Relaxed structures from a DFT study of the aqueous oxidation of the Si-H bond of Si(SiH3)F2-H (a cluster model of silicon) by peracetic acid with HF; 3 further explicit waters, its parts already together, multistep oxidation

They can include metastable forms and fragments. Learned potentials proposed many of the starting structures.

The reactants' complex (2 C, 3 F, 15 H, 6 O and 2 Si atoms, singlet), relaxed in B3LYP-D4 in a continuum of water:
28
pbc="F F F"
F -1.386 2.925 1.167
Si -0.292 2.549 0.015
F -0.004 4.014 -0.64
Si 1.647 1.783 1.08
H -1.037 1.784 -0.993
O -0.874 -0.101 0.741
O -0.646 -1.04 1.791
C 0.217 -2.021 1.441
C 0.5 -2.915 2.608
O 0.698 -2.127 0.331
F -1.723 -0.915 -2.881
O -2.994 -0.933 -0.494
O 1.399 1.765 -2.147
O 0.529 -0.826 -2.105
H 2.692 2.836 0.992
H 1.347 1.527 2.512
H 2.154 0.542 0.454
H -1.734 -0.433 0.31
H -0.22 -2.767 3.422
H 1.513 -2.679 2.971
H 0.49 -3.958 2.265
H -3.713 -0.281 -0.469
H -2.663 -0.923 -1.421
H 0.868 0.105 -2.096
H -0.728 -0.861 -2.543
H 1.046 2.232 -2.922
H 2.361 1.872 -2.213
H 0.552 -1.153 -1.175

The products' complex (2 C, 3 F, 15 H, 6 O and 2 Si atoms, singlet), relaxed in B3LYP-D4 in a continuum of water:
28
pbc="F F F"
F -0.279 0.937 3.925
Si -0.202 0.769 2.315
F -1.754 0.954 1.908
Si 1.16 2.446 1.423
H -1.084 -1.989 1.486
O 0.221 -0.777 2.078
O 1.473 0.098 -1.87
C 0.378 0.82 -1.719
C 0.138 1.81 -2.817
O -0.353 0.7 -0.736
F 0.066 -3.691 -0.381
O -2.709 -0.807 -0.788
O 1.755 -1.652 0.101
O -1.609 -2.578 0.902
H 0.329 3.412 0.667
H 1.835 3.147 2.544
H 2.18 1.836 0.541
H 0.856 -1.048 1.353
H 0.829 2.657 -2.667
H 0.361 1.368 -3.798
H -0.894 2.18 -2.779
H 1.589 -0.549 -1.107
H -1.973 -0.159 -0.806
H -3.465 -0.321 -0.424
H 2.665 -1.91 0.317
H 1.275 -2.482 -0.134
H -2.092 -1.95 0.292
H -0.698 -3.221 0.174

An intermediate (2 C, 3 F, 15 H, 6 O and 2 Si atoms, singlet), relaxed in B3LYP-D4 in a continuum of water:
28
pbc="F F F"
F 2.216 -1.896 0.813
Si 1.671 -1.503 -0.819
F 1.094 -1.192 -2.459
Si 2.539 0.664 -0.554
H 2.325 -2.733 -1.313
O -0.613 0.496 -3.481
O -1.755 0.079 -2.728
C -1.864 0.701 -1.532
C -3.071 0.217 -0.792
O -1.056 1.519 -1.139
F 0.086 -1.687 -0.32
O 1.357 -1.049 3.2
O -1.11 1.888 1.566
O -0.82 -0.58 1.996
H 1.932 1.294 0.651
H 2.307 1.564 -1.715
H 4.009 0.598 -0.317
H 0.089 -0.124 -3.139
H -3.578 1.081 -0.341
H -2.723 -0.44 0.021
H -3.755 -0.34 -1.442
H 0.041 -0.73 2.563
H 1.812 -0.242 3.489
H -1.087 1.914 0.579
H -0.329 2.385 1.858
H -0.623 -0.984 1.118
H 1.836 -1.349 2.393
H -0.929 0.451 1.844

An intermediate (2 C, 3 F, 15 H, 6 O and 2 Si atoms, singlet), relaxed in B3LYP-D4 in a continuum of water:
28
pbc="F F F"
F -2.159 0.203 3.42
Si -0.911 0.214 2.254
F -1.977 0.814 1.103
Si -0.721 -2.134 2.221
H -0.12 1.214 3.014
O 0.491 0.454 1.051
O 0.292 -0.358 -0.128
C 1.422 -0.851 -0.666
C 2.727 -0.556 -0.012
O 1.263 -1.513 -1.683
F -0.4 2.633 -2.087
O -1.361 -1.327 -2.564
O -2.124 0.843 -1.571
O 0.879 2.8 -0.111
H -1.732 -2.713 1.292
H -0.989 -2.704 3.57
H 0.618 -2.612 1.786
H 0.768 1.937 0.389
H 2.897 0.531 -0.002
H 3.527 -1.062 -0.564
H 2.704 -0.892 1.035
H -1.451 1.56 -1.816
H -1.388 -1.31 -3.534
H -0.412 -1.458 -2.319
H -1.801 -0.071 -1.995
H -2.09 0.759 -0.586
H 1.827 2.881 -0.309
H 0.217 2.718 -1.186
